ordered Sn0.5Si0.125Ge0.375 (Pmm2, no. 25), neutral vacancy on the Sn sublattice (site 4 of 4), pure-element reservoirs, 32-atom supercell by revTPSS (remark: doubtful: it includes the strain energy of another functional's geometry) -> formation enthalpy 0.41 eV
ditantalum silicide (Ta2Si) (I4/mcm, no. 140), Cd substitutional on Si, 1 in every 8 substituted by PBEsol -> density of states within about 0.4 eV of the Fermi energy 0.600 states/eV per atom
tribarium silicate (Ba3SiO5) (I4/mcm, no. 140), Lu substitutional on Ba (8-fold site), 1 in every 12 substituted by PBEsol -> total spin magnetic moment of the cell 1 μB, largest atomic spin magnetic moment 0.106 μB
CoPtZr4 (P4/mcc, no. 124) by HSE12+SOC -> theoretical bandgap energy 0.00 eV
La2MnPt3As4 (P-4m2), neutral Pt-on-As antisite (site 3 of 3), 30-atom cell by r2SCAN+rVV10 (remark: not the ground state) -> density of states within about 0.4 eV of the Fermi energy 0.376 states/eV per atom, spin polarization P close to the Fermi level -6.74 %, total spin magnetic moment of the cell 12.51 μB, largest atomic spin magnetic moment 4.055 μB
Ni2W (P6/mmm, no. 191), (10-10) surface, 14.0 Å slab by AM05 -> density of states within about 0.2 eV of the Fermi energy 0.842 states/eV per atom
HgO (P3221), H substituting for O, 8.33% H by MS1 -> theoretical maximum bandgap in the neighbourhood of the Fermi energy 1.436 eV, theoretical HOMO-LUMO gap 0.000 eV; vs experimental value: undoped HgO (Pnma): band gap 2.2 eV
AlB2-type HfB2 (P6/mmm), Rh substituting for Hf, 1 in 8 by MGGAC -> density of states within about 0.4 eV of the Fermi energy 0.200 states/eV per atom
NbNi4Al5 (P4/mmm), (110) surface, 8.1 Å film by r2SCAN -> surface formation energy 1.86 J/m²
MgMnPd6 (I4mm), (100) surface, 5.8 Å film by PBEsol -> surface formation energy 1.81 J/m²
Ir10NbZr (C2/m, no. 12) by HSE06 -> density of states within about 0.4 eV of the Fermi energy 0.514 states/eV per atom, Voigt–Reuss–Hill shear modulus 206.5 GPa, Young's modulus E in the Hill approximation 514.9 GPa, maximum phonon frequency at Γ (simulation cell) 243.9 1/cm, ν_VRH 0.247, speed of sound (longitudinal, polycrystalline) 5.561 km s⁻¹
AlBTa (Cmcm, no. 63), (001) surface, 7.7 Å slab by HSE06 (remark: doubtful: it includes the strain energy of another functional's geometry) -> surface formation energy 2.63 J/m²